Calculated properties

rhombohedral NaInS2 [R-3m]; PBEsol on HSE06 bands with spin–orbit coupling; direction-averaged μ_e at 300 K: 66.87 cm2/V·s; basal-plane component of the electron mobility tensor at 300 K: 74.18 cm2/V·s; 300 K electron mobility along the crystallographic c-axis: 52.23 cm2/V·s
Ge2MnSe4 [R-3m], at 1 GPa; SOGGA; magnetic moment per atom: 0.47 μB per atom
orthorhombic In2S [Cmcm], -4.5% biaxial strain parallel to (001); HSE12s (remark: without LO-TO splitting); highest-frequency Γ mode without LO–TO splitting: 212 cm-1
trigonal Sn4ZrS4Se6 [P3m1]; rVV10; bulk modulus B: 35 GPa